Crystal	System	Method	Remark	Result
initially bare 4H-SiC(11-20) after adsorption of 29.8 H per nm²	1.07 nm^2 surface supercell	r²SCAN+rVV10	a rebuilt layer, which a real surface needn't reach; from a provisional projection	mean ICOHP of the intact back bonds to Si before the modification (surface C bonded to 1 H of the added atoms) -7.70 eV; mean ICOHP of the intact back bonds to Si after the modification (surface C bonded to 1 H of the added atoms) -7.32 eV
a rearranged form of bare C54-TiSi2(001), after adsorbing 7.7 I per nm²	1.57 nm² cell	r²SCAN+rVV10	a rebuilt layer, which a real surface needn't reach; from a provisional projection	mean ICOHP of the intact back bonds to Si before the modification (lifted surface Ti bonded to 4 I of the added atoms) -2.27 eV; mean ICOHP of the intact back bonds to Si after the modification (lifted surface Ti bonded to 4 I of the added atoms) -1.81 eV